DFT results

TiY3O6 in No. 189, +2.25% (0001) biaxial strain by HSE06 hybrid DFT → largest on-site spin moment 0.726 μB
4H-Ag, +1.5% shear deformation between [0001] and [11-20] by r2SCAN meta-GGA → average electron speed at the Fermi level 14.08 10⁵ m/s, total energy per atom referenced to zero strain 0.242 meV/atom, shear stress 0.287 GPa
InGaSe2, sheet by GGA-PBE (remark: doubtful) → electron affinity 4.45 eV
NiPd3Pt4Si8 in No. 6, +1% (001) biaxial strain by r2SCAN meta-GGA → electronic density of states near the Fermi level (within about 0.4 eV) 0.259 states/eV per atom, ⟨σ∥⟩ (tension positive) 2.933 GPa